DFT results

With PBEsol, we obtain for CKNO (No. 160) a static k value of 4.1.

Calculations on CdO₆Sc₂Sn (No. 146) with PBEsol yield a static k value of 16.5.

With PBEsol, we obtain for AsBe₂Ge₂P₃ (No. 5) (remark: doubtful) a static k value of 12.5.

Calculations on Mg₂N₄SiSn (No. 82) ((001) biaxial strain, ε = -1.5%) with r2SCAN yield a static k value of 8.7.